Calculated properties

ωB97M-V//r2SCAN+rVV10 run on α-quartz SiO2(0001) with 9.7 OH per nm², all in geminal Si(OH)2 pairs, etch step (*O)2Si(OH)2 + HF(g) + H2O(g) → (*O)2SiF(OH) + H2O(g) + H2O(g) (HF replacing OH, with H2O as the proton's relay), surface unit cell of 1.44 nm² (remark: not checked against measurements) finished: total binding energy of the two co-adsorbed molecules before reaction (negative if bound) = -0.92 eV, net reaction energy including product desorption, relative to the separated reactants = -0.09 eV, ΔE from separated reactants to adsorbed products, prior to desorption = -1.14 eV, E_des of both gaseous products = 1.05 eV